Simulation summary

formula; symmetry; case; method; remark; result
TaNI₄_ad + H_ad → TaNI₃_ad + HI_ad on TaN(101̄1) (ε phase, N-terminated); -; -; RPBE//rev-vdW-DF2; this method puts whole depositions too far uphill; reaction energy E_rxn, non-interacting separate adsorbates 0.93 eV
Ta4N5; I4/m; Sb on Ta's site, rich limits set by the pure elements or spontaneous vacancies, ignoring other compounds; r²SCAN; not checked against measurements; "defect formation energy of dissolved Sb, Ta-rich chemical potentials, bulk Sb reference 6.74 eV; defect formation energy of dissolved Sb, N-rich chemical potentials, bulk Sb reference 4.78 eV"
α-quartz SiO₂(101̄0) bearing 7.6 vicinal Si-OH per nm²; -; Ga atom (bonded to 3 C, and to O of the surface) of intact adsorbed GaMe3, θ = 0.76 nm⁻²; PBEsol ΔSCF on r²SCAN+rVV10 geometries; not checked against measurements; Ga 2p3/2 XPS chemical shift vs. Ga bonded to 3 C in gas-phase TMGa -1.17 eV
In(OH)₂(H₂O)-OZn(OH)(H₂O)₂ cluster (model of an In-, Ga-, Zn- or Sn-based oxide such as IGZO or ITO) undergoing In-O bond cleavage by HCl in aqueous solution; -; route starting with metal binding of the new group, in 1 M pre-associated etchant with 3 extra explicit solvent waters; LC-ωPBE-D3(BJ)/SMD//B3LYP-D4; "this method missed its lab check; includes the metal's uptake of water; the metal may hold too few waters; forms with a further bridge, which can be much lower, were left out"; "G_rel of the reactant complex (RC) at 25 °C, with the infinitely separated reactants set to zero -63.5 kJ/mol; G_rel of the intermediate after coordination of a new non-water ligand to the metal and before bond cleavage (25 °C, reference: separated reactants) -79.6 kJ/mol; free energy of the second transition state (In–O bond breaking) relative to the isolated reactants at 25 °C -41.2 kJ/mol; Gibbs free energy change from the separated reactants to the product complex at 25 °C -64.8 kJ/mol"